Calculated properties

B2GP-PLYP-D3(BJ)//ωB97X-D3(BJ) run on gas-phase dissociative electron attachment e⁻ + MgCp2(OH2) → MgCp(OH2)⁻ (as loosely held pieces) + Cp (remark: not checked against measurements) finished: thermochemical reaction threshold ΔE(0 K) = 2.49 eV
r2SCAN-D4//ωB97X-D3(BJ) run on the gas-phase ion-pair formation e⁻ + SiMe2(NMe2) → SiMe2⁻ + NMe2⁺ (rearranged) + e⁻ (remark: not checked against measurements) finished: thermochemical reaction threshold ΔE(0 K) = 8.31 eV
CCSD(T)//ωB97X-D3(BJ) run on gas-phase ion-pair formation e⁻ + Ni(EtCp)H → Ni(EtCp)⁺ + H⁻ + e⁻ (remark: not checked against measurements; a ground state's spin is unsure) finished: thermochemical reaction threshold ΔE(0 K) = 8.80 eV
CCSD(T)//ωB97X-D3(BJ) run on neutral loss of NC4H8 on electron ionization of gaseous InCl2(NC4H8) (products: InCl2⁺ + NC4H8 + 2 e⁻), ligand: pyrrolidino (remark: not checked against measurements) finished: thermochemical reaction threshold ΔE(0 K) = 10.58 eV
B2GP-PLYP-D3(BJ)//ωB97X-D3(BJ) run on gas-phase dissociative ionization e⁻ + CoCp(PF3) → CoCp⁺ + PF3 + 2 e⁻ (remark: not checked against measurements) finished: thermochemical reaction threshold ΔE(0 K) = 9.08 eV
CCSD(T)//ωB97X-D3(BJ) run on gas-phase dissociative ionization e⁻ + Mg(OH)(acac) → Mg(acac)⁺ + OH + 2 e⁻, acac: acetylacetonato (remark: not checked against measurements) finished: thermochemical reaction threshold ΔE(0 K) = 10.89 eV
CCSD(T)//ωB97X-D3(BJ) run on gas-phase ion-pair formation e⁻ + BCl3(PMe3) → BCl3⁻ + PMe3⁺ + e⁻ (remark: not checked against measurements) finished: thermochemical reaction threshold ΔE(0 K) = 8.62 eV
CCSD(T)//ωB97X-D3(BJ) run on the gas-phase dissociative ionization e⁻ + AlMe2(OPh) → AlMe2 + OPh⁺ + 2 e⁻ (remark: not checked against measurements) finished: thermochemical reaction threshold ΔE(0 K) = 13.01 eV
r2SCAN-D4//ωB97X-D3(BJ) run on the gas-phase dissociative electron attachment e⁻ + CrCpF → CrCp⁻ + F (remark: not checked against measurements) finished: thermochemical reaction threshold ΔE(0 K) = 4.62 eV
ωB97M-V//ωB97X-D3(BJ) run on gas-phase dissociative electron attachment e⁻ + Co(NH2)(cod) → Co(cod)⁻ + NH2, cod: 1,5-cyclooctadiene (remark: not checked against measurements; a ground state's spin is unsure; spin-contaminated) finished: thermochemical reaction threshold ΔE(0 K) = 3.35 eV
B2GP-PLYP-D3(BJ)//ωB97X-D3(BJ) run on gas-phase DEA pathway from BCl2(NC4H8) to the fragment anion NC4H8⁻ and its neutral counterpart BCl2, ligand: pyrrolidino (remark: not checked against measurements) finished: thermochemical reaction threshold ΔE(0 K) = 4.86 eV
PBE0-D3(BJ)//ωB97X-D3(BJ) run on the gas-phase dissociative electron attachment e⁻ + PtCl2(PMe3) → PtCl(PMe3)⁻ + Cl (remark: not checked against measurements) finished: thermochemical reaction threshold ΔE(0 K) = 1.25 eV
B2GP-PLYP-D3(BJ)//ωB97X-D3(BJ) run on gas-phase ion-pair formation e⁻ + Ti(OtBu)4 → Ti(OtBu)3⁺ + OtBu⁻ + e⁻ (remark: not checked against measurements) finished: thermochemical reaction threshold ΔE(0 K) = 8.60 eV
r2SCAN-D4//ωB97X-D3(BJ) run on gas-phase dissociative ionization e⁻ + SiCl3(iPr-amd) → SiCl3⁺ + iPr-amd + 2 e⁻, iPr-amd: N,N'-diisopropylacetamidinato (remark: not checked against measurements) finished: thermochemical reaction threshold ΔE(0 K) = 11.87 eV
CCSD(T)//ωB97X-D3(BJ) run on gas-phase DEA pathway from Fe(CO)2(NO) to the fragment anion NO⁻ and its neutral counterpart Fe(CO)2 (remark: not checked against measurements; some of this molecule's thresholds have a large triples correction; spin-contaminated) finished: thermochemical reaction threshold ΔE(0 K) = 2.03 eV
ωB97M-V//ωB97X-D3(BJ) run on the gas-phase dissociative electron attachment e⁻ + Sc(SMe)3 → Sc(SMe)2⁻ (rearranged) + SMe (remark: not checked against measurements; spin-contaminated) finished: thermochemical reaction threshold ΔE(0 K) = 2.74 eV
B2GP-PLYP-D3(BJ)//ωB97X-D3(BJ) run on the gas-phase dissociative ionization e⁻ + SiCl3(hmds) → SiCl2(hmds) + Cl⁺ + 2 e⁻, hmds: bis(trimethylsilyl)amido (remark: not checked against measurements) finished: thermochemical reaction threshold ΔE(0 K) = 17.49 eV
ωB97M-V//ωB97X-D3(BJ) run on reaction Nb(CF3)Cl4(g) + e⁻ → NbCl4⁻(g) + CF3(g) (remark: not checked against measurements) finished: thermochemical reaction threshold ΔE(0 K) = -1.28 eV
B2GP-PLYP-D3(BJ)//ωB97X-D3(BJ) run on gas-phase dissociative ionization e⁻ + Nb(NMe2)4 → Nb(NMe2)3 + NMe2⁺ (rearranged) + 2 e⁻ (remark: not checked against measurements) finished: thermochemical reaction threshold ΔE(0 K) = 9.43 eV
CCSD(T)//ωB97X-D3(BJ) run on neutral loss of PH3 on electron ionization of gaseous GeF4(PH3) (products: GeF4⁺ + PH3 + 2 e⁻) (remark: not checked against measurements) finished: thermochemical reaction threshold ΔE(0 K) = 15.08 eV
r2SCAN-D4//ωB97X-D3(BJ) run on gas-phase ion-pair formation e⁻ + YCp2Br → YCp2⁺ + Br⁻ + e⁻ (remark: not checked against measurements) finished: thermochemical reaction threshold ΔE(0 K) = 6.37 eV
B2GP-PLYP-D3(BJ)//ωB97X-D3(BJ) run on the gas-phase dissociative ionization e⁻ + CoCp(CO)(py) → CoCp(py)⁺ + CO + 2 e⁻, py: pyridine (remark: not checked against measurements; a ground state's spin is unsure; spin-contaminated) finished: thermochemical reaction threshold ΔE(0 K) = 6.32 eV
ωB97M-V//ωB97X-D3(BJ) run on gas-phase dissociative electron attachment e⁻ + WCl5(NHtBu) → WCl4(NHtBu)⁻ + Cl (remark: not checked against measurements; far from the other functionals) finished: thermochemical reaction threshold ΔE(0 K) = -1.34 eV
r2SCAN-D4//ωB97X-D3(BJ) run on gas-phase dissociative ionization e⁻ + SiCl3(hfac) → SiCl2(hfac) + Cl⁺ + 2 e⁻, hfac: hexafluoroacetylacetonato (remark: not checked against measurements) finished: thermochemical reaction threshold ΔE(0 K) = 15.33 eV